Simulation summary

Calculations on the (112̄1) twin boundary in WC-type TaN with interstitial F (most stable site, one solute atom per 0.66 nm²) with DFT-r2SCAN yield a shortest F-Ta distance from the solute of 1.96 angstrom, a shortest F-N distance from the solute of 2.21 angstrom, a Bader partial charge of the F impurity atom of -0.77 e and an atomic volume of the F solute (Voronoi) of 10.4 Å3.